Relaxed structures from a DFT study of these cases:
- C on Si's site with added H near the interface of nitrided SiO2 on 4H-SiC(11-20)
- C on Si's site near the interface of nitrided SiO2 on 4H-SiC(11-20)

They can include metastable forms and reference structures, such as a clean host or a free molecule. Learned potentials proposed many of the starting structures, and made any amorphous part.

A periodic cell (C69H5N12O60Si106, charge +1), relaxed in HSE06:
252
Lattice="10.6618 0 0 0 10.0772 0 0.2082 1.0451 27.3764" pbc="T T T"
Si 2.61 0.186 0.6
C 2.701 2.148 0.574
Si 0.93 2.902 0.645
Si 7.992 0.426 0.721
Si 9.93 5.406 0.692
Si 6.174 7.837 0.71
C 6.279 9.712 0.704
Si 6.242 2.874 0.792
Si 4.566 5.302 0.79
Si 0.918 7.861 0.785
N 7.825 2.171 0.93
N 6.187 4.624 0.913
N 0.85 4.662 0.875
N 4.607 7.053 0.928
N 9.995 7.153 0.932
N 0.984 9.621 0.866
C 0.018 2.148 2.143
C 8.911 4.691 2.141
C 3.595 9.678 2.133
Si 0.053 0.259 2.171
Si 5.349 0.286 2.193
Si 3.557 2.762 2.204
Si 8.889 2.8 2.181
C 3.557 4.659 2.232
Si 1.795 5.291 2.215
Si 7.14 5.305 2.202
C 1.851 7.172 2.241
C 7.181 7.193 2.157
Si 3.62 7.772 2.213
Si 8.954 7.821 2.188
C 8.939 9.722 2.156
C 5.321 2.167 2.254
Si 2.696 0.237 3.706
Si 8.041 0.282 3.711
C 2.672 2.136 3.734
Si 0.898 2.77 3.723
Si 9.802 5.297 3.736
Si 6.258 7.822 3.711
C 0.916 9.705 3.743
C 6.261 9.715 3.723
C 8.04 2.181 3.759
Si 6.246 2.791 3.761
C 0.913 4.663 3.763
C 6.258 4.683 3.763
Si 4.465 5.293 3.765
C 4.479 7.195 3.777
C 9.813 7.199 3.776
Si 0.938 7.815 3.766
C 7.143 7.199 5.246
Si 8.887 7.848 5.247
Si 0.043 0.261 5.272
Si 5.36 0.269 5.252
C 5.361 2.162 5.292
C 10.691 2.151 5.279
Si 3.575 2.772 5.276
Si 8.925 2.784 5.292
C 3.582 4.662 5.301
C 8.919 4.684 5.295
Si 1.798 5.288 5.299
Si 7.142 5.302 5.278
C 1.783 7.186 5.326
Si 3.586 7.815 5.301
C 3.588 9.703 5.263
C 8.92 9.719 5.252
C 8.042 2.141 6.838
C 2.693 2.152 6.823
Si 0.908 2.763 6.824
Si 6.259 2.778 6.824
C 0.901 4.68 6.839
C 6.282 4.678 6.83
Si 4.492 5.282 6.828
C 4.508 7.18 6.832
Si 6.258 7.842 6.75
C 0.937 9.698 6.813
C 6.249 9.712 6.786
Si 2.709 10.334 6.81
Si 8.011 10.334 6.761
Si 9.776 5.319 6.856
Si 0.898 7.833 6.864
C 9.655 7.301 6.957
C 8.687 7.986 7.907
C 5.376 2.142 8.346
Si 7.224 5.314 8.335
C 7.375 7.297 8.253
C 8.894 9.462 8.268
C 3.605 9.688 8.344
Si 5.375 10.329 8.338
C 10.69 2.08 8.359
Si 8.94 2.745 8.375
Si 3.597 2.76 8.364
C 3.609 4.649 8.358
C 8.961 4.646 8.39
Si 1.828 5.27 8.368
C 1.832 7.168 8.359
Si 3.62 7.801 8.36
Si 10.704 10.246 8.35
H 9.481 7.394 9.192
C 2.724 2.111 9.905
C 8.062 2.077 9.886
Si 0.944 2.705 9.902
Si 6.288 2.754 9.869
C 0.972 4.588 9.899
C 6.312 4.669 9.865
Si 4.526 5.273 9.882
C 4.574 7.171 9.863
Si 1.024 7.766 9.938
Si 6.357 7.821 9.852
C 0.947 9.652 9.911
C 6.276 9.686 9.86
Si 8.053 10.241 9.871
Si 2.73 10.3 9.9
Si 9.871 5.203 9.956
C 9.984 7.057 10.088
C 5.406 2.141 11.4
C 10.72 2.092 11.435
Si 3.613 2.746 11.447
C 3.655 4.637 11.418
Si 1.871 5.233 11.429
Si 7.181 5.264 11.429
C 1.929 7.144 11.424
C 7.222 7.162 11.382
Si 3.695 7.78 11.444
C 3.632 9.678 11.436
C 8.96 9.652 11.416
Si 5.414 10.316 11.404
Si 8.935 2.693 11.463
C 8.94 4.582 11.46
Si 9.009 7.763 11.483
Si 10.735 10.277 11.473
C 6.315 9.67 12.928
C 2.689 2.122 13.021
C 8.037 2.091 13.03
Si 0.912 2.692 13.001
Si 6.274 2.749 12.965
C 0.959 4.596 12.966
C 6.294 4.639 12.998
Si 9.87 5.245 12.97
Si 4.511 5.267 12.985
C 4.598 7.149 13.001
C 9.934 7.134 12.989
Si 1.041 7.759 12.975
Si 6.354 7.775 12.954
Si 2.728 10.315 12.991
Si 8.09 10.27 12.999
C 0.975 9.649 13.065
N 5.242 2.117 14.227
N 2.058 7.078 14.228
N 7.363 7.112 14.235
N 10.593 1.976 14.303
N 3.516 4.602 14.286
N 9.036 9.549 14.322
Si 1.909 5.348 14.402
Si 8.968 7.789 14.444
Si 5.371 10.434 14.356
Si 9.013 2.735 14.528
Si 3.666 2.853 14.456
C 9.019 4.638 14.546
Si 7.267 5.358 14.453
Si 3.627 7.8 14.469
C 3.675 9.665 14.458
Si 10.62 10.305 14.559
H 3.167 10.019 15.365
O 6.367 10.089 15.565
O 0.935 5.143 15.707
H 8.435 2.229 15.789
O 6.468 4.934 15.786
O 9.646 7.084 15.76
Si 9.999 5.478 15.921
O 4.211 7.31 15.894
O 3.168 2.51 15.978
O 0.451 9.884 16.074
O 4.166 4.666 17.1
Si 5.745 5.04 17.212
Si 6.403 10.005 17.152
Si 3.349 3.308 17.401
O 9.564 5.034 17.407
Si 4.648 7.585 17.426
O 5.143 9.11 17.606
O 7.776 9.33 17.592
O 6.415 1.408 17.737
Si 0.54 9.961 17.714
O 5.845 6.55 17.756
O 0.415 1.433 18.113
O 1.914 3.556 18.066
O 6.419 3.986 18.219
O 1.956 9.41 18.263
O 3.432 7.326 18.449
O 4.236 2.494 18.488
O 10.078 9.148 18.559
Si 5.842 2.555 18.69
Si 0.956 2.651 19.006
Si 9.882 5.006 18.992
Si 8.529 9.275 19.013
O 0.441 6.021 19.326
Si 2.748 8.489 19.339
O 10.328 3.519 19.431
O 7.899 8.009 19.787
O 8.622 5.48 19.899
O 8.265 10.575 19.95
O 3.946 9.291 20.061
O 6.316 2.319 20.195
O 1.811 2.159 20.279
O 1.79 7.887 20.495
Si 0.662 6.772 20.747
Si 8.434 6.852 20.762
Si 7.204 1.203 20.957
O 9.9 7.385 21.229
Si 4.556 9.777 21.47
O 6.137 10.155 21.451
O 3.736 1.034 21.826
Si 2.348 1.833 21.75
O 1.031 5.708 21.914
O 7.461 6.621 22.022
O 8.041 1.975 22.111
O 1.175 0.976 22.479
O 4.297 8.597 22.542
O 2.655 3.16 22.631
O 9.664 4.13 22.656
O 6.987 4.228 22.942
Si 8.308 3.287 23.031
Si 10.832 5.157 23.172
Si 6.832 5.806 23.285
O 5.3 6.323 23.557
Si 4.927 7.895 23.844
O 10.186 6.366 24.001
O 6.377 8.544 24.071
Si 1.013 10.851 24.071
Si 2.312 3.39 24.191
O 1.191 4.53 24.246
O 10.126 10.74 24.448
O 1.878 9.587 24.543
O 8.558 2.792 24.56
O 7.685 5.996 24.661
O 1.654 2.057 24.822
O 7.552 10.528 25.034
O 3.585 3.759 25.101
Si 9.087 6.667 25.119
O 3.99 8.237 25.138
O 8.873 8.265 25.065
Si 8.879 1.348 25.189
Si 7.42 8.941 25.204
Si 2.831 9.18 25.775
Si 4.024 4.011 26.625
O 9.514 6.147 26.598
O 6.89 8.416 26.634
O 3.368 10.498 26.628
O 9.147 1.356 26.781
O 5.573 3.493 26.847
H 0.392 3.641 26.79
O 1.877 8.384 26.82
O 4.091 5.635 26.865
H 5.952 11.1 27.187

A periodic cell (C69H5N12O60Si106, net moment 1 μB), relaxed in HSE06:
252
Lattice="10.6618 0 0 0 10.0772 0 0.2082 1.0451 27.3764" pbc="T T T"
Si 2.609 0.184 0.611
C 2.7 2.146 0.578
Si 7.989 0.424 0.732
Si 0.927 2.9 0.655
Si 9.929 5.405 0.698
Si 6.171 7.835 0.719
C 6.277 9.71 0.707
Si 6.24 2.872 0.799
Si 4.565 5.301 0.797
Si 0.915 7.858 0.79
N 7.825 2.17 0.927
N 6.186 4.622 0.914
N 0.851 4.66 0.874
N 4.602 7.052 0.924
N 9.99 7.153 0.917
N 0.983 9.62 0.866
C 0.016 2.145 2.145
C 8.91 4.688 2.138
C 3.594 9.675 2.135
Si 0.051 0.255 2.18
Si 5.349 0.283 2.203
Si 3.557 2.76 2.213
Si 8.887 2.798 2.188
C 3.556 4.657 2.234
Si 1.793 5.289 2.221
Si 7.139 5.304 2.209
C 1.85 7.17 2.239
C 7.179 7.19 2.155
Si 3.619 7.768 2.219
Si 8.955 7.817 2.189
C 8.938 9.72 2.156
C 5.32 2.164 2.256
Si 2.694 0.234 3.715
Si 8.043 0.276 3.724
C 2.67 2.133 3.736
Si 0.896 2.768 3.731
Si 9.8 5.303 3.74
Si 6.263 7.819 3.725
C 0.915 9.703 3.745
C 6.26 9.713 3.724
C 8.04 2.179 3.759
Si 6.247 2.789 3.768
C 0.911 4.66 3.763
C 6.259 4.68 3.765
Si 4.467 5.292 3.772
C 4.479 7.192 3.777
C 9.806 7.202 3.759
Si 0.928 7.81 3.769
C 7.145 7.198 5.248
Si 5.364 0.263 5.263
Si 10.699 0.255 5.282
C 10.691 2.149 5.281
C 5.359 2.159 5.293
Si 3.576 2.768 5.281
Si 8.923 2.788 5.297
C 3.582 4.658 5.301
C 8.923 4.685 5.294
Si 1.798 5.286 5.302
Si 7.145 5.307 5.286
C 1.78 7.182 5.322
Si 3.58 7.809 5.305
Si 8.904 7.837 5.272
C 3.587 9.7 5.264
C 8.92 9.717 5.252
C 2.695 2.145 6.825
C 8.037 2.149 6.83
Si 0.911 2.76 6.827
Si 6.263 2.781 6.825
C 0.906 4.671 6.839
C 6.28 4.679 6.834
Si 4.494 5.286 6.828
C 4.497 7.18 6.822
Si 6.267 7.83 6.775
C 0.934 9.691 6.82
C 6.25 9.71 6.787
Si 2.705 10.325 6.816
Si 8.025 10.328 6.784
Si 9.786 5.337 6.859
C 9.676 7.289 6.914
Si 0.883 7.816 6.868
C 8.665 8.003 7.873
C 7.327 7.283 8.249
C 5.379 2.139 8.347
Si 7.221 5.331 8.342
C 8.893 9.509 8.264
C 3.609 9.684 8.347
Si 5.384 10.322 8.335
C 10.691 2.083 8.36
Si 3.602 2.756 8.363
Si 8.938 2.75 8.367
C 3.611 4.645 8.359
C 8.96 4.649 8.388
Si 1.831 5.27 8.366
C 1.839 7.166 8.362
Si 3.622 7.795 8.357
Si 10.688 10.244 8.358
H 9.464 7.426 9.182
Si 6.368 7.805 9.84
C 2.725 2.108 9.905
C 8.064 2.08 9.886
Si 0.944 2.706 9.897
Si 6.292 2.751 9.868
C 0.972 4.588 9.898
C 6.311 4.66 9.871
Si 9.87 5.216 9.945
Si 4.529 5.27 9.881
C 4.576 7.167 9.867
Si 1.018 7.762 9.933
C 0.955 9.65 9.915
C 6.286 9.679 9.86
Si 8.071 10.24 9.859
Si 2.732 10.295 9.898
C 9.981 7.062 10.076
C 5.408 2.135 11.401
C 10.722 2.09 11.435
Si 3.616 2.742 11.441
C 3.656 4.634 11.419
Si 1.871 5.234 11.423
Si 7.184 5.264 11.424
C 1.93 7.143 11.425
C 7.225 7.161 11.391
Si 3.697 7.776 11.437
C 3.638 9.675 11.437
C 8.963 9.65 11.423
Si 5.423 10.309 11.396
Si 8.936 2.694 11.454
C 8.943 4.583 11.458
Si 9.014 7.76 11.472
Si 10.737 10.272 11.468
C 6.319 9.667 12.931
C 2.69 2.118 13.021
C 8.039 2.089 13.029
Si 0.913 2.689 12.995
Si 6.276 2.746 12.96
C 0.96 4.594 12.965
C 6.296 4.636 13
Si 9.871 5.245 12.961
Si 4.513 5.264 12.98
C 4.601 7.146 13.003
C 9.935 7.134 12.992
Si 1.043 7.756 12.97
Si 6.36 7.772 12.951
Si 2.732 10.31 12.985
Si 8.095 10.266 12.993
C 0.978 9.646 13.068
N 5.244 2.115 14.23
N 2.059 7.077 14.231
N 7.363 7.111 14.246
N 10.597 1.974 14.305
N 3.519 4.6 14.289
N 9.037 9.549 14.33
Si 5.372 10.432 14.348
Si 3.667 2.85 14.447
Si 1.911 5.346 14.395
Si 7.27 5.357 14.447
Si 8.97 7.787 14.441
Si 9.015 2.733 14.52
C 9.022 4.636 14.544
Si 3.628 7.797 14.462
C 3.677 9.662 14.458
Si 10.621 10.303 14.551
H 3.168 10.017 15.363
O 6.36 10.092 15.569
O 0.939 5.141 15.708
H 8.44 2.231 15.786
O 6.477 4.932 15.79
O 9.648 7.082 15.764
Si 10.002 5.476 15.911
O 4.208 7.313 15.899
O 3.17 2.509 15.977
O 0.452 9.889 16.078
O 4.169 4.668 17.105
Si 5.748 5.041 17.208
Si 6.402 10.004 17.151
Si 3.351 3.308 17.393
O 9.572 5.032 17.405
Si 4.65 7.585 17.424
O 5.148 9.108 17.618
O 7.776 9.33 17.593
O 6.42 1.404 17.75
Si 0.541 9.963 17.711
O 5.845 6.549 17.761
O 0.42 1.433 18.125
O 1.921 3.558 18.07
O 6.419 3.987 18.223
O 1.954 9.409 18.266
O 4.236 2.493 18.485
O 3.438 7.328 18.458
O 10.079 9.154 18.565
Si 5.841 2.557 18.689
Si 0.963 2.654 19.01
Si 9.888 5.009 18.986
Si 8.529 9.279 19.012
O 0.446 6.025 19.326
Si 2.75 8.491 19.339
O 10.336 3.525 19.436
O 7.901 8.014 19.791
O 8.629 5.484 19.896
O 8.262 10.578 19.951
O 3.94 9.302 20.065
O 6.311 2.324 20.198
O 1.817 2.166 20.286
O 1.794 7.888 20.499
Si 0.664 6.774 20.747
Si 8.438 6.853 20.761
Si 7.202 1.208 20.957
O 9.903 7.388 21.228
Si 4.555 9.781 21.474
O 6.135 10.159 21.453
O 3.736 1.037 21.837
Si 2.349 1.838 21.759
O 1.03 5.71 21.915
O 7.463 6.62 22.019
O 8.042 1.98 22.109
O 1.173 0.981 22.483
O 4.3 8.596 22.54
O 2.657 3.164 22.639
O 9.664 4.132 22.657
O 6.987 4.231 22.94
Si 8.308 3.289 23.034
Si 10.831 5.161 23.175
Si 6.833 5.809 23.286
O 5.3 6.324 23.552
Si 4.927 7.896 23.847
O 10.181 6.371 23.997
O 6.378 8.542 24.07
Si 1.011 10.854 24.077
Si 2.312 3.396 24.201
O 1.192 4.537 24.246
O 10.123 10.744 24.446
O 1.882 9.593 24.542
O 8.557 2.792 24.559
O 7.687 5.996 24.658
O 1.647 2.063 24.824
O 7.55 10.529 25.02
O 3.585 3.762 25.107
Si 9.088 6.67 25.125
O 3.986 8.241 25.134
O 8.869 8.267 25.062
Si 8.875 1.348 25.195
Si 7.416 8.943 25.208
Si 2.829 9.184 25.782
Si 4.023 4.01 26.638
O 9.518 6.143 26.595
O 6.884 8.421 26.633
O 3.367 10.503 26.627
O 9.139 1.351 26.781
O 5.573 3.493 26.848
H 0.396 3.639 26.795
O 1.873 8.385 26.815
O 4.091 5.635 26.866
H 5.948 11.1 27.192

A periodic cell (C69H5N12O60Si106, charge -1), relaxed in HSE06:
252
Lattice="10.6618 0 0 0 10.0772 0 0.2082 1.0451 27.3764" pbc="T T T"
Si 2.608 0.182 0.619
C 2.698 2.144 0.58
Si 7.987 0.422 0.738
Si 0.925 2.898 0.662
Si 9.929 5.402 0.703
Si 6.17 7.833 0.725
C 6.275 9.708 0.708
Si 6.239 2.869 0.804
Si 4.564 5.298 0.803
Si 0.913 7.855 0.793
N 7.824 2.168 0.924
N 6.186 4.62 0.912
N 0.851 4.658 0.872
N 4.599 7.05 0.921
N 9.988 7.151 0.908
N 0.981 9.617 0.864
C 10.677 2.142 2.146
C 8.909 4.685 2.136
C 3.593 9.672 2.136
Si 0.05 0.252 2.186
Si 5.348 0.28 2.208
Si 3.556 2.758 2.221
Si 8.885 2.795 2.192
C 3.555 4.655 2.235
Si 1.792 5.286 2.226
Si 7.138 5.301 2.213
C 1.848 7.167 2.237
C 7.178 7.188 2.153
Si 3.618 7.765 2.224
Si 8.955 7.814 2.191
C 8.937 9.717 2.155
C 5.319 2.162 2.257
Si 2.691 0.23 3.722
Si 8.042 0.273 3.731
C 2.668 2.13 3.737
Si 0.894 2.765 3.739
Si 9.799 5.301 3.746
Si 6.263 7.817 3.731
C 0.913 9.699 3.746
C 6.258 9.711 3.724
C 8.039 2.176 3.757
Si 6.247 2.787 3.774
C 0.91 4.657 3.762
C 6.259 4.678 3.765
Si 4.468 5.289 3.778
C 4.479 7.19 3.776
C 9.804 7.2 3.75
Si 0.925 7.806 3.775
C 7.144 7.197 5.246
Si 10.696 0.249 5.291
Si 5.363 0.259 5.27
C 10.69 2.144 5.282
C 5.358 2.156 5.292
Si 3.576 2.765 5.288
Si 8.921 2.787 5.303
C 3.581 4.654 5.3
C 8.924 4.682 5.292
Si 1.797 5.283 5.308
Si 7.147 5.306 5.293
C 1.781 7.178 5.319
Si 3.576 7.805 5.31
Si 8.91 7.83 5.277
C 3.585 9.697 5.264
C 8.917 9.714 5.25
C 2.696 2.141 6.826
C 8.036 2.15 6.826
Si 0.91 2.759 6.834
Si 6.265 2.781 6.829
C 0.908 4.665 6.836
C 6.278 4.675 6.833
Si 4.495 5.285 6.833
C 4.491 7.178 6.819
Si 6.262 7.823 6.783
C 0.932 9.684 6.823
C 6.25 9.707 6.784
Si 2.702 10.319 6.824
Si 8.027 10.331 6.792
Si 9.789 5.342 6.867
C 9.683 7.281 6.882
Si 0.877 7.804 6.877
C 8.747 7.938 8.025
C 7.29 7.276 8.238
C 5.381 2.135 8.348
Si 7.222 5.336 8.348
C 8.886 9.539 8.253
C 3.611 9.68 8.349
Si 5.387 10.316 8.34
C 10.692 2.082 8.36
Si 3.605 2.754 8.367
Si 8.939 2.756 8.37
C 3.614 4.642 8.359
C 8.959 4.647 8.389
Si 1.83 5.268 8.369
C 1.844 7.16 8.366
Si 3.62 7.789 8.365
Si 10.681 10.24 8.366
H 9.262 7.563 8.921
Si 6.374 7.795 9.841
C 2.729 2.102 9.906
C 8.064 2.08 9.889
Si 0.948 2.707 9.894
Si 6.296 2.752 9.871
C 0.98 4.575 9.888
C 6.308 4.657 9.873
Si 4.53 5.27 9.884
C 4.579 7.166 9.873
Si 0.995 7.739 9.948
C 0.957 9.645 9.917
C 6.291 9.675 9.862
Si 8.079 10.239 9.858
Si 2.731 10.287 9.901
Si 9.883 5.252 9.96
C 10.056 7.001 10.199
C 5.41 2.135 11.404
C 10.723 2.089 11.433
Si 3.618 2.745 11.439
C 3.653 4.635 11.422
Si 1.861 5.25 11.411
Si 7.189 5.264 11.423
C 1.962 7.154 11.437
C 7.23 7.159 11.4
Si 3.712 7.778 11.446
C 8.966 9.646 11.428
C 3.646 9.677 11.441
Si 5.429 10.308 11.395
Si 8.936 2.698 11.453
C 8.935 4.575 11.46
Si 9.042 7.739 11.463
Si 10.736 10.269 11.464
Si 9.87 5.263 12.946
C 6.324 9.668 12.935
C 2.69 2.12 13.02
C 8.04 2.086 13.032
Si 0.912 2.696 12.987
Si 6.28 2.748 12.96
C 0.958 4.601 12.961
C 6.296 4.636 13.005
Si 4.514 5.266 12.978
C 4.615 7.147 13.015
C 9.931 7.147 13.04
Si 1.042 7.754 12.968
Si 6.371 7.77 12.954
Si 2.732 10.311 12.981
Si 8.102 10.263 12.991
C 0.98 9.648 13.07
N 5.245 2.118 14.233
N 2.063 7.081 14.241
N 10.601 1.981 14.306
N 3.518 4.602 14.293
N 7.361 7.117 14.266
N 9.034 9.559 14.349
Si 5.372 10.434 14.341
Si 3.667 2.853 14.439
Si 1.908 5.351 14.388
Si 7.274 5.361 14.445
Si 9.017 2.738 14.514
C 9.023 4.639 14.542
Si 3.632 7.798 14.459
Si 8.971 7.792 14.468
C 3.679 9.664 14.457
Si 10.621 10.309 14.543
H 3.169 10.02 15.361
O 6.349 10.097 15.576
O 0.937 5.148 15.709
H 8.448 2.238 15.786
O 6.485 4.932 15.796
O 9.624 7.083 15.812
Si 9.997 5.478 15.906
O 4.209 7.324 15.908
O 3.171 2.512 15.977
O 0.454 9.898 16.081
O 4.172 4.673 17.114
Si 5.753 5.045 17.206
Si 6.403 10.008 17.151
Si 3.354 3.311 17.386
O 9.582 5.011 17.407
Si 4.655 7.589 17.427
O 5.157 9.109 17.64
O 7.78 9.335 17.594
Si 0.541 9.968 17.706
O 6.428 1.403 17.764
O 5.846 6.551 17.77
O 0.422 1.434 18.14
O 1.927 3.561 18.076
O 6.418 3.993 18.231
O 1.953 9.412 18.269
O 4.237 2.494 18.483
O 3.447 7.333 18.471
O 10.083 9.16 18.572
Si 5.84 2.561 18.689
Si 0.972 2.657 19.014
Si 9.896 5.007 18.982
Si 8.532 9.283 19.009
O 0.449 6.03 19.326
Si 2.751 8.498 19.34
O 10.351 3.53 19.456
O 7.906 8.018 19.792
O 8.638 5.485 19.896
O 8.262 10.579 19.955
O 3.931 9.319 20.073
O 6.306 2.328 20.202
O 1.83 2.168 20.291
O 1.797 7.892 20.503
Si 0.666 6.777 20.745
Si 8.442 6.854 20.757
Si 7.2 1.212 20.954
O 9.905 7.39 21.231
Si 4.554 9.787 21.479
O 6.135 10.164 21.457
Si 2.352 1.842 21.765
O 3.74 1.041 21.858
O 1.032 5.713 21.916
O 7.465 6.621 22.015
O 8.042 1.984 22.107
O 1.173 0.986 22.486
O 4.303 8.595 22.538
O 2.657 3.17 22.645
O 9.665 4.135 22.659
O 6.988 4.234 22.938
Si 8.309 3.291 23.034
Si 10.832 5.166 23.176
Si 6.836 5.813 23.284
O 5.302 6.326 23.549
Si 4.927 7.898 23.848
O 10.18 6.377 23.995
O 6.379 8.541 24.068
Si 1.011 10.857 24.081
Si 2.312 3.401 24.208
O 1.192 4.543 24.247
O 10.122 10.746 24.444
O 1.884 9.598 24.541
O 8.557 2.793 24.558
O 7.69 5.999 24.655
O 1.642 2.069 24.826
O 7.549 10.53 25.009
O 3.584 3.764 25.112
Si 9.089 6.672 25.129
O 3.983 8.243 25.13
O 8.867 8.269 25.061
Si 8.873 1.348 25.197
Si 7.414 8.945 25.211
Si 2.828 9.187 25.787
Si 4.021 4.009 26.647
O 9.52 6.141 26.592
O 6.879 8.424 26.63
O 3.366 10.506 26.625
O 9.133 1.347 26.78
O 5.572 3.492 26.848
H 0.399 3.637 26.797
O 1.869 8.386 26.811
O 4.091 5.635 26.867
H 5.945 11.099 27.194
